Simulation summary

PdCoOSe (R3m) by CHGNet 0.3.0 (machine-learned potential) => lowest optical phonon at the zone centre (negative if imaginary) 68.32 cm⁻¹
GaInSb2 (P3m1, #156) by PW91 => lowest optical phonon at the zone centre (negative if imaginary) 33.00 cm⁻¹